## RhGeS (P2_1)
DFT-r2SCAN results
remark: signs depend on the cell's orientation
piezoelectric stress coefficient (e34): -0.08 C/m²
piezoelectric stress coefficient (e36): 0.04 C/m²

## Na2CrO4 (Cmcm), electron carriers
HSE06 with spin–orbit coupling results
highest power factor over relaxation time (300 K): 13 ×10¹⁰ W/(m K² s)
highest power factor over relaxation time (600 K): 21 ×10¹⁰ W/(m K² s)
highest power factor over relaxation time (900 K): 21 ×10¹⁰ W/(m K² s)